- cyclo[C(CC)CHCHCCHCH] adsorbed on Ru(10-11): optB88-vdW//rev-vdW-DF2 (remark: the same calculation in rev-vdW-DF2 missed its lab check) formation energy ΔEf with respect to gaseous CH4 and H2 7.56 eV
- Ta(HBr)(NH2)Br3 adsorbed on N-terminated ε-TaN(10-11): optB88-vdW//rev-vdW-DF2 (remark: the same calculation in rev-vdW-DF2 missed its lab check) formation energy (reference phases: Ta(s), HBr(g), NH3(g), H2(g)) -7.61 eV
- F on O's site in amorphous Ga-Zn oxide (Ga:Zn = 5:1), at an O site originally bonded to Ga at 1.87 Å, Ga at 1.93 Å, Ga at 1.95 Å, Fermi level at the conduction band minimum, against ½F2 and ½O2: r²SCAN (remark: a learned potential made the glass; not checked against measurements; one site in one model; includes a lasting rearrangement of the glass) formation energy in charge state +1 -0.39 eV
- adsorbed SiH3 on CoSi(100) (mixed Co/Si termination, Cl precoverage 8.5 nm⁻²), supercell area of 1.17 nm²: RPBE//rev-vdW-DF2 (remark: the same calculation in rev-vdW-DF2 missed its lab check on clean surfaces; the surface itself rearranges) formation energy ΔEf with respect to gaseous SiH4 and H2 1.03 eV, change in adsorption energy relative to the clean surface (positive = weaker binding) 1.68 eV
- cyclo[CH(O)CH2CH2CHCHCH2CH2CH] surface species on iridium (111): r2SCAN+rVV10//rev-vdW-DF2 (remark: the same calculation in rev-vdW-DF2 missed its lab check; some starts fell apart, so it may be short-lived) formation energy (gas-phase references: H2O, CH4, H2) 7.33 eV
- CH3CHCH/Al3Sc(111) with mixed Al/Sc termination: r2SCAN+rVV10//rev-vdW-DF2 (remark: the same calculation in rev-vdW-DF2 missed its lab check) formation energy ΔEf with respect to gaseous CH4 and H2 2.78 eV
- N2 molecule at an interstitial site in amorphous InGaZnO with an In:Ga:Zn ratio of 3:2:1, void-edge site that at charge 0 holds an end-on N2 molecule, distal N not bonded to a metal, proximal N 2.49 Å from In, Fermi energy at the conduction band bottom, N2 gas as reference: HSE06 (remark: a learned potential made the glass; not checked against measurements; without dispersion; one site in one model) formation energy in charge state 0 1.95 eV
- interstitial H near the interface of orthorhombic Hf0.5Zr0.5O2(100) on amorphous SiO2, 0.9 Å into the amorphous SiO2 from interface 1, bonded to 1 O at charge +1, bonded to 1 Si at charge -1, Fermi level at the VBM of orthorhombic Hf0.5Zr0.5O2, against H2 molecules: HSE06 (remark: one site in one model; the H stays a proton, with its electrons on the stack's own atoms; not checked against measurements) defect formation energy in charge state 0 1.77 eV
- O vacancy near the Al2O3/4H-SiC(0001) interface, 5.3 Å into the amorphous Al2O3 from interface 2, the C face, (000-1), of 4H-SiC against Al2O3, at a site bonded to 3 Al, Fermi level at the VBM of 4H-SiC, against O2 molecules: r²SCAN (remark: one site in one model; a lower structure may be missing; not checked against measurements) defect formation energy in charge state +2 3.19 eV
- Co(CO)(NO)/CoSi2(110) with mixed Co/Si termination: rev-vdW-DF2 (remark: this method missed its lab check) formation energy (reference states: Co(s), CH4(g), H2O(g), NH3(g), H2(g)) 3.04 eV
- CH3CHC* on Mo(110): RPBE//rev-vdW-DF2 (remark: the same calculation in rev-vdW-DF2 missed its lab check; some starts fell apart, so it may be short-lived) formation energy ΔEf with respect to gaseous CH4 and H2 2.77 eV
- CH3C(CH2)N* on W(110): r2SCAN+rVV10//rev-vdW-DF2 (remark: the same calculation in rev-vdW-DF2 missed its lab check) formation energy (gas-phase references: CH4, NH3, H2) 0.68 eV
- Co(cyclo[CCHCHCHCH]) adsorbed on Co(0001): rev-vdW-DF2 (remark: this method missed its lab check) E_form (ref. Co(s), CH4(g), H2(g)) 5.82 eV
- Al(CH3CH(CH2)CH3)(acac) adsorbed on Al/Ni-terminated NiAl(110), acac: acetylacetonate: rev-vdW-DF2 (remark: this method missed its lab check) formation energy (reference phases: Al(s), CH4(g), H2O(g), H2(g)) 4.57 eV
- SiHOH* on tetragonal MoSi2(110) (Mo/Si termination): RPBE//rev-vdW-DF2 (remark: the same calculation in rev-vdW-DF2 missed its lab check) formation energy (gas-phase references: H2O, SiH4, H2) -1.13 eV
- PF2* on Pt(111): r2SCAN+rVV10//rev-vdW-DF2 (remark: the same calculation in rev-vdW-DF2 missed its lab check) formation energy (gas-phase references: HF, PH3, H2) -3.38 eV
- an O vacancy holding two H in amorphous In-Zn oxide (In:Zn = 5:1), mean over sites, Fermi level at the conduction band minimum, against ½O2 and ½H2: HSE06 (remark: a learned potential made the glass; not checked against measurements) formation energy in charge state +2 1.16 eV, formation energy in charge state 0 3.59 eV
- CH3O/Ti5Si3(0001) with mixed Si/Ti termination: RPBE//rev-vdW-DF2 (remark: the same calculation in rev-vdW-DF2 missed its lab check; its magnetic state may differ from rev-vdW-DF2's; the program warned about an electronic state) formation energy (gas-phase references: CH4, H2O, H2) -0.54 eV
- F occupying the oxygen site in a-InGaZnO4 cooled from the melt at 270 K/ps, average over 4 sites with 2 In and 1 Ga in the defect anion's first shell, εF at the CBM, chemical potentials ½E(F2) and ½E(O2): HSE06 (remark: a learned potential made the glass; not checked against measurements; some of its traps are shallow in r2SCAN, and may ionise in a larger cell) formation energy in charge state -1 0.46 eV
- one added water molecule (whole or as two hydroxyls) in amorphous In-Zn oxide (In:Zn = 2:1), at a site beside a void where it rests at charge 0 as two hydroxyls, with O bonded to Zn at 1.94 Å, In at 2.24 Å, and O bonded to Zn at 2.10 Å, In at 2.21 Å, In at 2.25 Å, Fermi level at the conduction band minimum, against water vapour: r²SCAN (remark: a learned potential made the glass; not checked against measurements, and a related check on crystals missed; without dispersion; one site in one model) formation energy in charge state 0 -2.34 eV
- CW2 (P-31m, No. 162), V_{W}× center, rich limits from the elemental reference phases or the onset of spontaneous vacancy formation, neglecting secondary compound phases: optB86b-vdW on r2SCAN geometries (remark: not checked against measurements) W-rich formation energy 1.70 eV, C-rich formation energy 1.63 eV
- CH3CH2CH* on Rh(211): rev-vdW-DF2 (remark: this method missed its lab check) formation energy ΔEf with respect to gaseous CH4 and H2 1.47 eV
- interstitial oxygen in amorphous indium gallium zinc oxide (In:Ga:Zn = 1:4:1), peroxide when q = 0, with d(O–In) = 2.19, 2.19 Å for one O, d(O–Ga) = 1.87 Å and d(O–In) = 2.27 Å for the other, εF at the CBM, O-rich limit (½O2 reference): r²SCAN (remark: a learned potential made the glass; not checked against measurements, and a related check on crystals missed; a single hole may be bound too weakly; one site in one model; includes a lasting rearrangement of the glass; a lower form of another sort isn't counted) formation energy in charge state -1 -0.64 eV
- F on O's site in amorphous In-Ga-Zn oxide (In:Ga:Zn = 5:1:6), at an O site originally bonded to Ga at 1.90 Å, Zn at 1.97 Å, In at 2.11 Å, Zn at 2.12 Å, Fermi level at the conduction band minimum, against ½F2 and ½O2: HSE06 (remark: a learned potential made the glass; not checked against measurements; one site in one model) formation energy in charge state +1 -1.30 eV